Computed values

- orthorhombic Cd4MgSSe4 in Imm2, arsenic-for-selenium substitution (site 2 of 4), 25% As-doped: WC computed gap between filled and empty levels 0.000 eV
- rock-salt stannous telluride in Fm-3m, bismuth-for-tin substitution, on 1 of 16 sublattice sites: DFT-PBE computed gap between filled and empty levels 0.000 eV